DFT results

Task: estimate the r²SCANh result for Sn₂InNa (#19).
Answer: calculated least direct gap 0.95 eV, calculated band gap with spin-orbit coupling 0.62 eV, density 5.24 g/cm³ and energy above competing phases 1 meV/atom

Task: estimate the hybrid DFT (HSE06) result for Zn₂CdMg₂Te₅ (#119).
Answer: calculated least direct gap 2.33 eV

Task: estimate the HSEsol result for SnBa₂Te₃ (#15).
Answer: calculated least direct gap 2.19 eV, density 5.48 g/cm³ and energy above competing phases 49 meV/atom

Q: What does hybrid DFT (HSE06) give for BeAg₂SiSe₄ (#82)?
A: The calculated least direct gap is 2.48 eV.

Task: estimate the hybrid DFT (HSE06) result for CdMgTe₂ (#122).
Answer: calculated least direct gap 2.45 eV and calculated band gap with spin-orbit coupling 2.16 eV

Q: What does hybrid DFT (HSE06) give for PtC₈S₄F₁₂ (#14)?
A: The calculated least direct gap is 1.50 eV and the calculated band gap with spin-orbit coupling is 1.54 eV.

Task: estimate the hybrid DFT (HSE06) result for Y₂Te₃ (yttrium sesquitelluride) (#70).
Answer: calculated least direct gap 1.29 eV and calculated band gap with spin-orbit coupling 0.96 eV

Q: What does hybrid DFT (HSE06) give for In₂CuAsTe₂ (#119)?
A: The calculated least direct gap is 0.61 eV.

Task: estimate the hybrid DFT (HSE06) result for ilmenite-type calcium tin oxide.
Answer: calculated least direct gap 5.13 eV

Task: estimate the hybrid DFT (HSE06) result for SOF₂ (thionyl fluoride) (#14).
Answer: calculated least direct gap 6.95 eV

Task: estimate the hybrid DFT (HSE06) result for TiO(SO₄) (titanium oxysulfate) (#15).
Answer: calculated least direct gap 4.33 eV

Q: What does hybrid DFT (HSE06) give for Bi4SeS5 (P21/m)?
A: The calculated least direct gap is 1.90 eV and the calculated band gap with spin-orbit coupling is 1.33 eV.

Q: What does hybrid DFT (HSE06) give for Sc3BO6 (Pnma)?
A: The calculated least direct gap is 6.31 eV.

Task: estimate the hybrid DFT (HSE06) result for CuRbTe₃ (#2).
Answer: calculated least direct gap 0.75 eV and calculated band gap with spin-orbit coupling 0.56 eV

Task: estimate the hybrid DFT (HSE06) result for Cd₂Ge₂AsP₃ (#5).
Answer: calculated least direct gap 1.35 eV

Q: What does hybrid DFT (HSE06) give for CaNaBr₃ (#148)?
A: The calculated least direct gap is 5.86 eV.